Simulation summary

Calculations on SnPbZnMgS$_{4}$ (#10) with r2SCAN yield a ρ$_{calc}$ of 5.331 g/cm3, a mean nearest-neighbor separation of 2.688 Å, a cell parameter a of 6.724 Å, a lattice constant b of 3.870 Å, a unit-cell parameter c of 6.888 Å and a β (conventional cell) of 109.1 °.
Calculations on V$_{2}$W$_{4}$CN (#164) (with the lattice vectors of Ti$_{4}$V$_{2}$CN) with HSE06 yield a mean density of states in a window of roughly ±0.2 eV centred on E$_{F}$ of 0.724 states/eV per atom.